First-principles data

beta-Si3N4 (P63/m), C on Si's site | r2SCAN meta-GGA | displacement of the C atom from the lattice site (charge +1): 0.69 Å